DFT results

| compound | space group | functional | hole mass (harmonic mean over directions) [m_e] |
|---|---|---|---|
| ordered Al0.625Ga0.375Te0.375Se0.375S0.25 | No. 6 | r²SCAN | 0.347 |
| ordered In0.6Al0.4As0.8Sb0.2 | No. 8 | GGA-PBE | 0.075 |